DFT results

Q³ α-cristobalite SiO2(101) surface (4.9 SiOH nm⁻²), band of the Si-O stretch of O bonded to Hf and Si (mixed with the Hf-O stretch of O bonded to Hf and Si; one mode per cell) at the reacting site before the step O-Hf(C5H5)2Cl* + H2O → O-Hf(C5H5)2(OH)* + HCl (earlier: HfCp2Cl2 binds at O-H and loses Cl as HCl), 1.6 nm² cell by DFT (PBEsol) (remark: such values missed their lab check in r2SCAN+rVV10) → harmonic wavenumber 1023 cm-1
Al3Ti(110) surface reaction Ti(CH3)Cl3* → Ti(CH2)Cl3* + H* (Al-terminated slab, 17.1 at./nm² of preadsorbed Al), 1.4 nm² cell by r²SCAN+rVV10//rev-vdW-DF2 (remark: the same calculation in rev-vdW-DF2 missed its lab check on clean surfaces' barriers; DFT didn't follow the whole path) → energy of the transition state relative to the gas-phase reactant -0.28 eV
product complex for the gas-phase protonolysis reaction InCl2I + HI → InClI2 + HCl, singlet by ωB97X-D3(BJ) → entropy at 298 K and 1 bar relative to the separated reactants -127.0 J/(mol K), total Hirshfeld charge on the first reactant's atoms 0.00 e
β-Ga2O3(010), hydroxylated, terminal OH 5.8 nm⁻², bridging OH 5.8 nm⁻², reaction O-H* + In(NMe2)3 → O-In(NMe2)2* + HNMe2 (first ligand exchange), 1.37 nm² cell by transition-state theory on rev-vdW-DF2//r²SCAN+rVV10 (remark: r2SCAN+rVV10 missed its lab check on barriers; a barrierless path may exist; a more strongly bound state lies off this path) → log10 of the rate constant of crossing the barrier in s⁻¹ (from the adsorbed state, 100 °C) 11.8
aqueous F⁻-induced Si–Si bond cleavage in SiF3–SiF3, a cluster model for silicon, 3 further explicit waters, etchant at 1 mol/L, associative path by ωB97M-V/C-PCM//B3LYP-D4 (remark: this method missed its lab check; no saddle was found, so a constrained structure stands in for it) → Gibbs energy of the first transition state relative to the separated reactants (Si-O forms and H transfer, 25 °C) 8.9 kJ/mol
a-InGaO (In:Ga = 1:5), O atom (bonded to 1 In and 2 Ga at 1.83 to 2.18 Å), defect-free, quenched sample 3 by LAK on r²SCAN geometries (remark: such values missed their lab check; a learned potential made the glass) → quadrupole coupling C_Q of ¹⁷O 5.58 MHz
the reaction Si2H6* → SiH3SiH2* + H* on Ru/Si-terminated CsCl-type RuSi(110) precovered with 6.2 CO per nm², 0.97 nm² cell by harmonic transition-state theory on optB88-vdW//rev-vdW-DF2 (remark: the same calculation in rev-vdW-DF2 missed its lab check on clean surfaces' barriers; the saddle has no imaginary mode on a rigid slab) → log10 of the backward rate constant in s⁻¹ (300 °C, per site at unit coverages) 3.8
oxygen vacancy with incorporated fluorine near the interface between amorphous Al2O3 and the amorphous InGaZnO4 beneath it, 1.6 Å into the amorphous InGaZnO4 from interface 2 by DFT (r2SCAN) (remark: one site in one model; includes a wider rearrangement of the stack; a lower structure may be missing; not checked against measurements) → binding energy (positive if bound) relative to interstitial F 6.3 Å into the amorphous InGaZnO4 (Fermi level at the VBM of amorphous InGaZnO4) 1.27 eV